Computed values

MgCrF6 (R-3), reaction: release_F2 | the RPA on a reaction (on r2SCAN's orbitals) | energy to give off F2 by the RPA: 1.53 eV per molecule